Calculated properties

The reaction PH3(g) → PH2* + H* (dissociative adsorption) at the two atoms of the upper terrace's last dimer (bare Si and bare Si) on clean, stepped (001) surface of silicon (2×1, SB steps, rebonded edge) (cell cross-section 4.73 nm² parallel to the surface) was studied in r2SCAN+rVV10 (remark: a bare dimer is flat rather than buckled in some state; a structure isn't fully relaxed; other bonds change too; the steps were kept buckled, though a level form with spins is lower in some methods), where its ZPE(product) − ZPE(separated reactants) equals 0.06 eV.
The reaction Cl* + H* → HCl(g) (recombinative desorption) at neighbouring atoms of two dimers in one row (Ge-Cl and Ge-H) on otherwise bare Si0.5Ge0.5(001)-2×1 surface, biaxially strained by −2.0% to match the in-plane lattice of Si (cell cross-section 2.36 nm² parallel to the surface) was studied in r2SCAN+rVV10 (remark: one random arrangement of the alloy), where its ΔE_ZPE of the reaction, with the products at infinite separation equals -0.06 eV.